First-principles data

WC gives L12 Pt₃Ti a wavenumber of the lowest-lying optical phonon at the Brillouin zone centre (negative if imaginary) of 103.3 cm⁻¹.
r²SCAN gives tetragonal Cd1 Hf5 in No. 123 (+1% uniaxial strain along [100]) a cell volume per atom of 22.1 Å³ per atom.
AM05 gives Cs2NaCdF6 in Fm-3m (+3.6% biaxial strain in the (001) plane) (remark: without LO-TO splitting) a highest phonon wavenumber at q = 0 (without LO–TO splitting) of 433 cm⁻¹.
r²SCAN predicts that trigonal C4 Cr2 Si1 V1 in No. 156 has a DOS near E_F (about ±0.2 eV) of 0.376 states/eV per atom.
LDA predicts that trigonal N1 Ti6 in No. 162 has a formation energy of -0.69 eV atom⁻¹.
MEAM (force field) gives A15 V₃Pt in No. 223 (+2.4% biaxial strain in the (001) plane) an E_strain of 14.71 meV/atom and a direction-averaged in-plane stress σ_ip (positive for tension) of 6.732 GPa.
r²SCAN predicts that rhombohedral O6 Pb1 Sc2 Sn1 in No. 146 (+3% biaxial strain in the (0001) plane) (remark: without LO-TO splitting) has a highest phonon wavenumber at q = 0 (without LO–TO splitting) of 625 cm⁻¹.
r²SCAN predicts that monoclinic At1 Bi1 S1 in No. 11 has an a-axis lattice constant of 7.395 Å, a unit-cell parameter b of 4.238 Å, a cell length c of 7.425 Å, a calculated density of 6.473 g/cm³, an average distance from each atom to its closest neighbor of 2.878 Å and an angle β between the conventional lattice vectors a and c of 96.03 degrees.
vdW-DF-C09 predicts that trigonal Cu2 In1 La1 O4 in No. 164 has a wavenumber of the lowest-lying optical phonon at the Brillouin zone centre (negative if imaginary) of 32.65 cm⁻¹.
GGA-PBEsol predicts that rhombohedral Au1 O2 Y1 in No. 166 has a wavenumber of the lowest-lying optical phonon at the Brillouin zone centre (negative if imaginary) of 94.84 cm⁻¹, an average high-frequency dielectric constant of 5.697, a mean long-wavelength refractive index of 2.387 and an optical anisotropy Δn (n_e − n_o) of -0.141.
LDA predicts that monoclinic Ag2 In2 S3 Se1 in No. 6 (remark: doubtful: it includes the strain energy of another functional's geometry) has a mixing enthalpy with respect to Pmn21 AgInS₂ and Pmn21 AgInSe₂ of 0.526 meV/atom.
LDA gives monoclinic Br3 I2 In1 Tl4 in No. 12 a formation energy of -0.91 eV atom⁻¹.
B1WC predicts that tetragonal Bi2 Mg2 Na1 Rb1 in No. 99 has a theoretical energy gap of 0.86 eV.
r2SCAN+D3(BJ) predicts that dolomite-type SrMgC₂O₆ (+2% biaxial strain in the (0001) plane) has a theoretical energy gap of 5.75 eV.
HSE gives tetragonal Hg1 Mg1 Te2 in No. 122 a bulk elastic modulus of 39 GPa.
r²SCAN predicts that Zn2Ge2P2SbAs in P1 (+1.6% biaxial strain in the (001) plane) has a theoretical smallest valence-to-conduction band gap at the same k-point of 0.652 eV.
HSE predicts that BeAg2TiS4 in I-42m (-3% uniaxial strain along [100]) has a theoretical smallest valence-to-conduction band gap at the same k-point of 2.224 eV, an E_strain of 2.240 meV/atom and a uniaxial stress (tension positive) of -1.135 GPa.
GGA-PBEsol predicts that triclinic Al1 Cd1 Ga1 S2 Se1 Te1 in No. 1 has a shear sound speed (polycrystalline) of 2.123 km s⁻¹ and a Θ_D (elastic) of 239.9 K.
DD-RSH-CAM gives trigonal Ga1 H1 Na1 P1 in No. 156 a theoretical energy gap of 2.86 eV.
PET-OMat-S (machine-learned potential) gives tetragonal Cu1 Pt1 Zn1 in No. 107 a cell volume per atom of 13.7 Å³ per atom.
GGA-PBEsol gives tetragonal F2 Sr2 Te1 in No. 139 a bulk elastic modulus of 51 GPa.
LDA predicts that monoclinic Al1 Ga1 Te2 in No. 8 has a theoretical smallest valence-to-conduction band gap at the same k-point of 1.099 eV.
GGA-PBEsol predicts that orthorhombic Pb4 Se3 Te1 in No. 65 has a formation energy of -0.49 eV atom⁻¹.
GGA-PBEsol predicts that In3Ga2As4Sb in R3m (+2% biaxial strain in the (0001) plane, other dimensions held) (remark: without LO-TO splitting) has a highest phonon wavenumber at q = 0 (without LO–TO splitting) of 243 cm⁻¹.